First-principles data

Compound, Space group, Method, Remark, Result
orthorhombic BaTb₂O₄, Pnma, r2SCAN, -, mean Bader charge on barium atoms 1.51 e; mean Bader charge on terbium atoms 2.14 e; mean Bader charge on oxygen atoms -1.45 e
tetragonal Sr₂MgPt₄Zn₃, P4̄m2, r2SCAN, -, orbital-resolved DOS at EF for Sr 4d (eV⁻¹ per Sr atom) 0.37; orbital-resolved DOS at EF for Pt 5d (eV⁻¹ per Pt atom) 0.15; orbital-resolved DOS at EF for Zn 3d (eV⁻¹ per Zn atom) 0.008
tetragonal EuRhAl₄Si₂, P4/mmm, r2SCAN, -, ε2 at 3 eV excluding the intraband (Drude) term 16; ε2 at 5 eV excluding the intraband (Drude) term 9.6
orthorhombic Rb₂AsF₅, Cmcm, r2SCAN, -, per-atom electron population of the occupied F(2p) states 5.7; occupied F 2p band centre relative to the VBM -3.15 eV
monoclinic C₁₂H₁₂N₄, C2/c, r²SCAN+rVV10, -, electron band mass 2.60 m_e
monoclinic Rb₃Rh₂IrSe₆, C2/m, r2SCAN, -, per-atom electron population of the occupied Rb(4p) states 6.0; occupied Rb 4p band centre relative to the VBM -11.92 eV; per-atom electron population of the occupied Rh(4d) states 8.0; occupied Rh 4d band centre relative to the VBM -2.21 eV; per-atom electron population of the occupied Ir(5d) states 7.7; occupied Ir 5d band centre relative to the VBM -2.29 eV
Mg2Pt3Zn4, C2/m, r2SCAN, -, atomic volume 14.8 Å³ per atom
ZrTi7N8, Fm-3m, r2SCAN, -, mean Bader charge on zirconium atoms 2.06 e; mean Bader charge on titanium atoms 1.82 e; mean Bader charge on nitrogen atoms -1.85 e
rhombohedral RbTbS₂, R3̄m, r²SCAN+rVV10, 4f levels left out, dE_g/dP -44.5 meV/GPa; calculated band gap volume deformation potential 2.18 eV; calculated volume deformation potential of the minimum direct band gap 2.36 eV; B 48.9 GPa
hexagonal Ta₂MnSi₃, P6₃/mmc, r2SCAN, -, Mn-projected spin moment magnitude from a calculation with spin-orbit coupling 1.15 Bohr magnetons; total spin magnetic moment with spin-orbit coupling 1.11 μB per formula unit
monoclinic Ti₂Ta₂Mo, C2/m, r2SCAN, -, density of states at the Fermi energy including spin-orbit interaction 1.13 per eV per atom
orthorhombic ZrTiAuN, Cmcm, r2SCAN, -, R at λ = 450 nm 51 %; R at λ = 550 nm 49 %; R at λ = 633 nm 54 %; R at λ = 650 nm 55 %
rhombohedral Tl₂Ca(CO₃)₂, R3̄m, r²SCAN+rVV10, -, EFG Vzz (C) 3.00 ×10²¹ V/m²; EFG asymmetry parameter η at the C site 0.00; EFG Vzz (O) 11.8 ×10²¹ V/m²; EFG asymmetry parameter η at the O site 0.92; unsigned quadrupole coupling constant (QCC) of O 7.30 MHz; highest O NQR frequency 1.95 MHz
Cs3ThU2Te6, C2/m, r²SCAN+rVV10, -, atomic volume 40.4 Å³ per atom
cubic Sc₄NiPd, F4̄3m, r2SCAN, -, unsigned quadrupole coupling constant (QCC) of Pd 18.3 MHz; highest Pd NQR frequency 5.50 MHz
rhombohedral RbAmS₂, R3̄m, HSE06, -, calculated E_gap 1.42 eV